{"compound": "N vacancy close to the GaN(1-100)/Si3N4 interface", "system": "6.3 Å into the GaN from interface 2, at a site bonded to 4 Ga", "method": "HSE", "remark": "one site in one model; this method missed its lab check", "vertical charge transition level above the GaN VBM (charge 0 → -1) [eV]": 3.82, "relaxation energy after the vertical transition from charge 0 to -1 [eV]": 0.71, "vertical charge transition level above the GaN VBM (charge -1 → 0) [eV]": 2.35, "relaxation energy after the vertical transition from charge -1 to 0 [eV]": 0.76, "mass-weighted atomic displacement on charge capture or emission, ΔQ (0/-1) [amu^½ Å]": 2.9}
{"compound": "an O vacancy near the interface of HfO2 on GaN(0001)", "system": "3.0 Å into the amorphous HfO2 from interface 1, the Ga face, (0001), of GaN against HfO2, at a site bonded to 3 Hf", "method": "HSE", "remark": "one site in one model; one charge is only metastable; the glass itself may hold the carrier; includes a wider rearrangement of the stack; the defect moves or rebonds away from this site; this method missed its lab check; includes rebonding", "vertical charge transition level above the GaN VBM (charge 0 → +1) [eV]": 1.91, "mass-weighted atomic displacement on charge capture or emission, ΔQ (+1/0) [amu^½ Å]": 19.0}
{"compound": "N on O's site near the interface of Al2SiO5 on GaN(0001)", "system": "0.8 Å into the amorphous Al2SiO5 from interface 1, the Ga face, (0001), of GaN against Al2SiO5, at a site bonded to 2 Al + 1 Ga", "method": "HSE", "remark": "one site in one model; a metastable level; not converged with the cell's size; this method missed its lab check", "vertical charge transition level above the GaN VBM (charge +2 → +1) [eV]": 3.11, "relaxation energy after the vertical transition from charge +2 to +1 [eV]": 1.37, "vertical charge transition level above the GaN VBM (charge +1 → +2) [eV]": 0.31, "relaxation energy after the vertical transition from charge +1 to +2 [eV]": 1.42, "mass-weighted atomic displacement on charge capture or emission, ΔQ (+2/+1) [amu^½ Å]": 2.9}
{"compound": "O_i at the SiO2/GaN interface for both polarities of GaN", "system": "5.1 Å into the GaN from interface 2, the N face, (000-1), of GaN against SiO2, bonded to 4 Ga at charge +2, bonded to 3 Ga at charge -2", "method": "HSE", "remark": "one site in one model; a metastable level; this method missed its lab check; includes rebonding", "vertical charge transition level above the GaN VBM (charge -1 → -2) [eV]": 4.00, "relaxation energy after the vertical transition from charge -1 to -2 [eV]": 1.78, "vertical charge transition level above the GaN VBM (charge -2 → -1) [eV]": 0.98, "relaxation energy after the vertical transition from charge -2 to -1 [eV]": 1.24, "mass-weighted atomic displacement on charge capture or emission, ΔQ (-1/-2) [amu^½ Å]": 10.0}
{"compound": "near-interface Ga vacancy in a pseudomorphic Al0.5Ga0.5N/GaN(0001) heterostructure", "system": "1.0 Å into the GaN from interface 1, the Ga face, (0001), of GaN against Al0.5Ga0.5N, at a site bonded to 4 N", "method": "HSE", "remark": "one site in one model; this method missed its lab check", "vertical charge transition level above the GaN VBM (charge -2 → -3) [eV]": 2.92, "relaxation energy after the vertical transition from charge -2 to -3 [eV]": 0.70, "vertical charge transition level above the GaN VBM (charge -3 → -2) [eV]": 1.68, "relaxation energy after the vertical transition from charge -3 to -2 [eV]": 0.54, "mass-weighted atomic displacement on charge capture or emission, ΔQ (-2/-3) [amu^½ Å]": 1.8}
{"compound": "N-on-O substitution close to the Al2O3/GaN(0001) heterointerface", "system": "1.8 Å into the amorphous Al2O3 from interface 2, the N face, (000-1), of GaN against Al2O3, at a site bonded to 3 Al", "method": "HSE", "remark": "one site in one model; a metastable level; includes a wider rearrangement of the stack; this method missed its lab check", "vertical charge transition level above the GaN VBM (charge +2 → +1) [eV]": 2.12, "relaxation energy after the vertical transition from charge +2 to +1 [eV]": 1.54, "mass-weighted atomic displacement on charge capture or emission, ΔQ (+2/+1) [amu^½ Å]": 2.4}